First-principles data

rVV10 gives ReTe2 (P-3m1) a density ρ of 9.149 g/cc, an average nearest-neighbor distance of 2.748 angstrom, a cell length a of 3.841 angstrom, a cell parameter along the c axis of 6.270 angstrom and a minimum nearest-neighbour distance for Re of 2.748 angstrom. In experiments on ReTe2 (orthorhombic, Pbca), the density is 9.712 g/cm³ (calculated from lattice constants). DFT (LDA) predicts that HfSiO4 (Cmmm) has a density ρ of 7.555 g/cc, an average nearest-neighbor distance of 1.836 angstrom, a cell length a of 6.294 angstrom, a unit cell dimension b of 6.456 angstrom, a cell parameter along the c axis of 2.927 angstrom and an average of the 6 shortest interatomic distances from the Hf site of 2.037 angstrom. When HfSiO4 (zircon type (hafnon), I41/amd) is measured, the density is 6.97 g/cm³ (synthetic). DFT-PBEsol gives Ti2Ag (I4/mmm, No. 139) a density ρ of 6.816 g/cc, an average nearest-neighbor distance of 2.803 angstrom, a cell length a of 2.877 angstrom, a cell parameter along the c axis of 11.98 angstrom and an average of the 12 shortest interatomic distances from the Ti site of 2.846 angstrom. Experimentally, it has a = 2.95 Å (MoSi2 type (C11b)). DFT-PBE gives CsRbLi4Br6 (C2/m, No. 12) a density ρ of 3.413 g/cc, an average nearest-neighbor distance of 2.763 angstrom, a cell length a of 7.315 angstrom, a unit cell dimension b of 13.51 angstrom, a cell parameter along the c axis of 7.313 angstrom and a lattice parameter β (conventional cell) of 102.3 deg. DFT-PBEsol predicts that TlInV2O6 (R-3, No. 148) (R-3-type order, 100% pairs of dissimilar atoms) has a density ρ of 3.634 g/cc, an average nearest-neighbor distance of 1.771 angstrom and a cell parameter along the c axis of 47.56 angstrom. DFT-PBEsol predicts that B2 YZn has a density ρ of 5.875 g/cc, an average nearest-neighbor distance of 3.048 angstrom, a cell length a of 3.520 angstrom and an average of the 8 shortest interatomic distances from the Y site of 3.048 angstrom. In the lab, it shows a = 3.558 Å (β' (ordered beta-brass type), single crystal, 4.2 K, X-ray diffraction). DFT-PBEsol gives LaAuCoGe2 (I-4m2, No. 119) a density ρ of 9.696 g/cc, an average nearest-neighbor distance of 2.645 angstrom, a cell length a of 4.204 angstrom, a cell parameter along the c axis of 10.47 angstrom and an average of the 4 shortest interatomic distances from the Au site of 2.499 angstrom. DFT-PBE predicts that Al2NP (P3m1, No. 156) has a density ρ of 2.690 g/cc, an average nearest-neighbor distance of 2.038 angstrom, a cell length a of 3.487 angstrom, a cell parameter along the c axis of 5.801 angstrom and a mean first-shell distance at the Al site of 2.100 angstrom. PBE+D3(BJ) predicts that PbZrO2Br2 (P4mm, No. 99) has a density ρ of 6.629 g/cc, an average nearest-neighbor distance of 2.505 angstrom, a cell length a of 3.761 angstrom, a cell parameter along the c axis of 8.681 angstrom and an average of the 4 shortest interatomic distances from the Pb site of 2.538 angstrom. DFT-PBEsol gives Lu4P2O3 (P-6m2, No. 187) a density ρ of 9.103 g/cc, an average nearest-neighbor distance of 2.338 angstrom, a cell length a of 6.926 angstrom, a cell parameter along the c axis of 3.555 angstrom and a mean first-shell distance at the Lu site of 2.294 angstrom. DFT-PBE gives cubic Ag2O (Pn-3m) a density ρ of 6.870 g/cc, an average nearest-neighbor distance of 2.087 angstrom, a cell length a of 4.821 angstrom and an average of the 2 shortest interatomic distances from the Ag site of 2.087 angstrom. Experiment gives Ag2O (Pn-3m) a density of 7.14 g/cm³ (298 K) and a = 4.72 Å (cubic, 298 K). DFT-PBEsol gives In2GaAs3 (P3m1) a density ρ of 5.504 g/cc, an average nearest-neighbor distance of 2.541 angstrom, a cell length a of 4.204 angstrom, a cell parameter along the c axis of 10.33 angstrom and an average of the 4 shortest interatomic distances from the As site of 2.578 angstrom. DFT-PBEsol predicts that Hg2Zn2S3Se (P3m1, No. 156) has a density ρ of 6.384 g/cc, an average nearest-neighbor distance of 2.408 angstrom, a cell length a of 3.984 angstrom and an average of the 4 shortest interatomic distances from the Hg site of 2.553 angstrom. r2SCAN+D3(BJ) predicts that Sb2O3 (Fd-3m) (-0.5% biaxial strain in the (001) plane) has a density ρ of 5.767 g/cc, an average nearest-neighbor distance of 1.987 angstrom, a min. Sb–1NN distance of 1.987 angstrom, a first-shell Sb bond distance (max.) of 1.988 angstrom and a (001) out-of-plane strain of 0.314 %. As measured, unstrained Sb2O3 (senarmontite, Fd-3m) has a density of 5.583 g/cm³ (X-ray). DFT-r2SCAN gives Sr2TiNbO6 (P4/mmm, No. 123) a density ρ of 5.429 g/cc, an average nearest-neighbor distance of 2.150 angstrom, a cell length a of 5.620 angstrom, a cell parameter along the c axis of 3.989 angstrom and an average of the 6 shortest interatomic distances from the Nb site of 1.994 angstrom. DFT-PBEsol gives rock-salt indium nitride (Fm-3m, No. 225) (+0.8% (001) biaxial strain) a density ρ of 8.487 g/cc, an average nearest-neighbor distance of 2.304 angstrom, a min. In–1NN distance of 2.304 angstrom, a first-shell In bond distance (max.) of 2.339 angstrom and a (001) out-of-plane strain of -0.693 %. As measured, unstrained InN (P63mc) has a density of 6.81 g/cm³ (298 K). DFT-PBEsol gives TaHfSi2 (Pmmn) a density ρ of 10.54 g/cc, an average nearest-neighbor distance of 2.622 angstrom, a cell length a of 3.681 angstrom, a unit cell dimension b of 7.494 angstrom, a cell parameter along the c axis of 4.749 angstrom and an average of the 12 shortest interatomic distances from the Ta site of 2.887 angstrom. DFT-PBEsol gives Ag2CdSiSe4 (Ama2) a density ρ of 5.576 g/cc, an average nearest-neighbor distance of 2.408 angstrom, a cell length a of 8.406 angstrom, a unit cell dimension b of 8.391 angstrom and a cell parameter along the c axis of 11.35 angstrom. DFT-PBE predicts that Ga2SbAs (P-4m2, No. 115) has a density ρ of 5.199 g/cc, an average nearest-neighbor distance of 2.579 angstrom, a cell length a of 4.239 angstrom, a cell parameter along the c axis of 11.95 angstrom and an average of the 4 shortest interatomic distances from the Sb site of 2.655 angstrom. DFT-PBE predicts that wurtzite cadmium sulfide (P63mc, No. 186) has a density ρ of 4.607 g/cc, an average nearest-neighbor distance of 2.565 angstrom, a cell length a of 4.196 angstrom, a cell parameter along the c axis of 6.829 angstrom and an average of the 4 shortest interatomic distances from the Cd site of 2.567 angstrom. In experiments on it, the density is 4.82 g/cm³ (hexagonal, 298 K) and a = 4.16, c = 6.76 Å (wurtzite, 300 K). DFT-PBEsol predicts that NaZnHF2 (Pmmm) has a density ρ of 3.848 g/cc, an average nearest-neighbor distance of 2.020 angstrom, a cell length a of 2.969 angstrom, a unit cell dimension b of 3.229 angstrom, a cell parameter along the c axis of 5.733 angstrom and an average of the 2 shortest interatomic distances from the F site of 2.162 angstrom. DFT-PBEsol predicts that SrTiZn4Sb4 (P2/m) has a density ρ of 6.590 g/cc, an average nearest-neighbor distance of 2.765 angstrom, a cell length a of 6.658 angstrom, a unit cell dimension b of 4.781 angstrom, a cell parameter along the c axis of 7.001 angstrom and a lattice parameter β (conventional cell) of 91.77 deg. DFT-PBE predicts that Pr2CoZrO6 (Fm-3m) has a density ρ of 7.069 g/cc, an average nearest-neighbor distance of 2.099 angstrom, a cell length a of 7.916 angstrom and an average of the 12 shortest interatomic distances from the Pr site of 2.800 angstrom. DFT-PBE gives Sc3Al2BN6 (P3m1, No. 156) a density ρ of 3.289 g/cc, an average nearest-neighbor distance of 1.880 angstrom, a cell length a of 3.263 angstrom, a cell parameter along the c axis of 15.54 angstrom and an average of the 4 shortest interatomic distances from the Sc site of 2.053 angstrom.